Calculations on a (010)-oriented Al3BNP3 surface (space group Cm) (8.7 Å slab) with vdW-DF3-opt2 yield an E_vac − E_CBM of 4.60 eV.

With PBEsol, we obtain for the (11-20) surface of RbNbCl6 (rubidium niobium chloride) (space group R-3m) (19.2 Å slab) (remark: doubtful: this method may have relaxed the cell to another structure than the given one) an E_vac − E_CBM of 5.17 eV.

With PBEsol, we obtain for a (010)-oriented Cl2CsFHg surface (space group P2_1/m) (11.2 Å slab) an E_vac − E_CBM of 3.56 eV.

Calculations on the (11-20) surface of LiCrSe2 (lithium chromium selenide) (space group P-3m1) (10.9 Å slab) with MS0 yield an E_vac − E_CBM of 4.60 eV.

Calculations on a sheet of CoAsO4 (space group C2/m) (2 layers) with r²SCAN+D3(BJ) yield an E_vac − E_CBM of 5.73 eV.

With HSE06, we obtain for the (010) surface of Cs4RhO4 (space group C2/m) (13.2 Å film) an E_vac − E_CBM of 2.10 eV.

Calculations on the (11-20) surface of Pb2SnSSe2 (space group P-3m1) (8.5 Å film) with r2SCAN yield an E_vac − E_CBM of 3.37 eV.

Calculations on a (11-20) slab of MgCuAs (magnesium copper arsenide) (ca. 8 Å thick, in the ordered crystal's own setting, outermost Mg sites occupied by Cd) with r2SCAN yield an E_vac − E_CBM of 4.29 eV.